Computed values

| Crystal | Symmetry | System | Theory | Remark | Work function [eV] |
|---|---|---|---|---|---|
| trigonal V$_{2}$W$_{7}$ | P$\bar{3}$m1 | (10$\bar{1}$0) facet, 15.2 Å slab | HSEsol | - | 4.28 |
| Au4In2Sb | R-3m | (11-20) surface, 5.4 Å film | HSE12 | - | 4.49 |
| rhombohedral Pd$_{3}$Te$_{2}$ | R32 | (0001) facet, 10.6 Å slab | HISS | - | 5.34 |
| rhombohedral Nb$_{3}$WC$_{4}$ | R$\bar{3}$m | (11$\bar{2}$0) facet, 4.7 Å slab | HSE | - | 4.13 |
| rhombohedral HfZr$_{2}$NbN$_{4}$ | R3m | (11$\bar{2}$0) facet, 4.8 Å slab | TM | - | 3.44 |
| HfPdAgAl | F-43m | (110) surface, 13.6 Å film | r2SCAN+D3(BJ)-ATM+SOC | - | 4.28 |
| Sc$_{3}$GeS$_{2}$ | - | (001)-oriented slab, parent-cubic {110} orientation, with a thickness of about 11 Å | TM | - | 2.76 |
| hexagonal BaCaNi$_{4}$Ge$_{2}$ | P$\bar{6}$m2 | (11$\bar{2}$0) facet, 6.1 Å slab | GGA-PBEsol | - | 3.41 |
| alpha-Po | - | (110) facet, 11.7 Å slab | SOGGA | - | 4.44 |
| tetragonal TiTa$_{4}$Mo$_{5}$ | P4/mmm | (110) facet, 4.5 Å slab | r2SCAN+D3(BJ)-ATM | - | 4.60 |
| rhombohedral Au$_{2}$SnSb | R$\bar{3}$m | (10$\bar{1}$0) facet, 11.7 Å slab | DFT-LDA | - | 4.67 |
| rhombohedral ScO | R$\bar{3}$m | (11$\bar{2}$0) facet, 9.8 Å slab | HISS | - | 2.56 |
| SrScIn | - | (100)-oriented slab, approximately 7 Å thick, indexed in the ordered unit cell, with Mg on the outermost In sites | HSEsol | - | 2.93 |
| trigonal Ag$_{2}$AuIn | P3m1 | (11$\bar{2}$0) facet, 6.0 Å slab | WC | - | 4.29 |
| YFe$_{4}$Sn$_{6}$ | - | (001)-oriented slab, thickness: approx. 9 Å, indexing: ordered cell | HSE | doubtful | 4.62 |
| trigonal Zr$_{4}$Sb$_{2}$AsP | P$\bar{3}$m1 | (11$\bar{2}$0) facet, 9.6 Å slab | SOGGA | - | 3.93 |
| trigonal B$_{3}$P$_{2}$As | P3m1 | (11$\bar{2}$0) facet, 4.9 Å slab | WC | doubtful | 5.54 |
| orthorhombic ScAu$_{3}$ | Pmmn | (001) facet, 5.0 Å slab | DFT-LDA | - | 4.91 |
| hexagonal Ca$_{5}$Mg | P$\bar{6}$m2 | (11$\bar{2}$0) facet, 3.8 Å slab | r²SCAN | - | 2.79 |
| cubic MgRuCoSi | F$\bar{4}$3m | (110) facet, 12.3 Å slab | r2SCAN+rVV10 | - | 4.33 |
| tetragonal CoPt | I4$_{1}$/amd | (110) facet, 9.2 Å slab | r²SCAN | - | 4.77 |
| Ba4InO | - | (001) film, about 9 Å thick (on the ordered crystal's own axes) | HSE | doubtful: this k-mesh is coarse for a metal | 2.06 |
| V$_{3}$W$_{3}$Cr$_{2}$ | - | (010)-oriented slab, ~8 Å thick ({110} of the parent tetragonal lattice), outermost V replaced by Nb | r²SCAN | - | 4.76 |
| rhombohedral YScSe$_{2}$ | R3m | (11$\bar{2}$0) facet, 7.6 Å slab | HSE | - | 3.08 |